{"formula": "MoF₆ on (110)-oriented tetragonal MoSi₂ with a mixed Mo/Si terminating layer", "xc": "optB88-vdW//rev-vdW-DF2", "remark": "the same calculation in rev-vdW-DF2 missed its lab check on binding energies", "adsorption free energy in the harmonic approximation at 200 °C and 10 Pa [eV]": -1.06, "adsorption free energy in the harmonic approximation at 300 °C and 10 Pa [eV]": -0.83, "adsorption free energy in the harmonic approximation at 400 °C and 10 Pa [eV]": -0.60}
{"formula": "CH₃CHCHCCH/IrAl(110) with mixed Al/Ir termination", "xc": "optB88-vdW//rev-vdW-DF2", "remark": "the same calculation in rev-vdW-DF2 missed its lab check on binding energies", "adsorption free energy in the harmonic approximation at 200 °C and 10 Pa [eV]": -1.07, "adsorption free energy in the harmonic approximation at 300 °C and 10 Pa [eV]": -0.75, "adsorption free energy in the harmonic approximation at 400 °C and 10 Pa [eV]": -0.44}
{"formula": "Rh(acac)3 adsorbed on Rh(211)", "case": "acac: acetylacetonate", "xc": "optB88-vdW//rev-vdW-DF2", "remark": "the same calculation in rev-vdW-DF2 missed its lab check on binding energies", "adsorption free energy in the harmonic approximation at 200 °C and 10 Pa [eV]": -1.35, "adsorption free energy in the harmonic approximation at 300 °C and 10 Pa [eV]": -1.00, "adsorption free energy in the harmonic approximation at 400 °C and 10 Pa [eV]": -0.65}
{"formula": "AlH3(N(CH3)3) adsorbed on Ir(111)", "xc": "optB88-vdW//rev-vdW-DF2", "remark": "the same calculation in rev-vdW-DF2 missed its lab check on binding energies", "adsorption free energy in the harmonic approximation at 200 °C and 10 Pa [eV]": -2.92, "adsorption free energy in the harmonic approximation at 300 °C and 10 Pa [eV]": -2.66, "adsorption free energy in the harmonic approximation at 400 °C and 10 Pa [eV]": -2.40}
{"formula": "H2O adsorbed on Mo(111)", "xc": "RPBE//rev-vdW-DF2", "remark": "the same calculation in rev-vdW-DF2 missed its lab check on binding energies", "adsorption free energy in the harmonic approximation at 200 °C and 10 Pa [eV]": 0.65, "adsorption free energy in the harmonic approximation at 300 °C and 10 Pa [eV]": 0.86, "adsorption free energy in the harmonic approximation at 400 °C and 10 Pa [eV]": 1.07}
{"formula": "CH₂CCH₂/Ru(0001) adsorption system", "xc": "r2SCAN+rVV10//rev-vdW-DF2", "remark": "the same calculation in rev-vdW-DF2 missed its lab check on binding energies", "adsorption free energy in the harmonic approximation at 200 °C and 10 Pa [eV]": -1.60, "adsorption free energy in the harmonic approximation at 300 °C and 10 Pa [eV]": -1.33, "adsorption free energy in the harmonic approximation at 400 °C and 10 Pa [eV]": -1.07}
{"formula": "SiH₂F₂/NiSi(111) with mixed Ni/Si termination", "xc": "r2SCAN+rVV10//rev-vdW-DF2", "remark": "the same calculation in rev-vdW-DF2 missed its lab check on binding energies", "adsorption free energy in the harmonic approximation at 200 °C and 10 Pa [eV]": 0.78, "adsorption free energy in the harmonic approximation at 300 °C and 10 Pa [eV]": 1.00, "adsorption free energy in the harmonic approximation at 400 °C and 10 Pa [eV]": 1.21}
{"formula": "C2H2 adsorbed on Si-terminated C54-TiSi2(111)", "xc": "optB88-vdW//rev-vdW-DF2", "remark": "the same calculation in rev-vdW-DF2 missed its lab check on binding energies", "adsorption free energy in the harmonic approximation at 200 °C and 10 Pa [eV]": -1.14, "adsorption free energy in the harmonic approximation at 300 °C and 10 Pa [eV]": -0.88, "adsorption free energy in the harmonic approximation at 400 °C and 10 Pa [eV]": -0.62}
{"formula": "TiCl₄ adsorbate on Al-terminated γ-TiAl (110)", "xc": "rev-vdW-DF2", "remark": "this method missed its lab check on binding energies", "adsorption free energy in the harmonic approximation at 200 °C and 10 Pa [eV]": -1.10, "adsorption free energy in the harmonic approximation at 300 °C and 10 Pa [eV]": -0.83, "adsorption free energy in the harmonic approximation at 400 °C and 10 Pa [eV]": -0.56}
{"formula": "AlCl/W(110) adsorption system", "xc": "RPBE//rev-vdW-DF2", "remark": "the same calculation in rev-vdW-DF2 missed its lab check on binding energies", "adsorption free energy in the harmonic approximation at 200 °C and 10 Pa [eV]": -1.36, "adsorption free energy in the harmonic approximation at 300 °C and 10 Pa [eV]": -1.12, "adsorption free energy in the harmonic approximation at 400 °C and 10 Pa [eV]": -0.90}
{"formula": "AlI₃/Cu(111) adsorption system", "xc": "optB88-vdW//rev-vdW-DF2", "remark": "the same calculation in rev-vdW-DF2 missed its lab check on binding energies", "adsorption free energy in the harmonic approximation at 200 °C and 10 Pa [eV]": -1.04, "adsorption free energy in the harmonic approximation at 300 °C and 10 Pa [eV]": -0.78, "adsorption free energy in the harmonic approximation at 400 °C and 10 Pa [eV]": -0.52}
{"formula": "Si₃H₈ adsorbate on NbSi₂(101̄2), Si-terminated", "xc": "rev-vdW-DF2", "remark": "this method missed its lab check on binding energies; some starts fell apart, so it may be short-lived", "adsorption free energy in the harmonic approximation at 200 °C and 10 Pa [eV]": -0.13, "adsorption free energy in the harmonic approximation at 300 °C and 10 Pa [eV]": 0.18, "adsorption free energy in the harmonic approximation at 400 °C and 10 Pa [eV]": 0.49}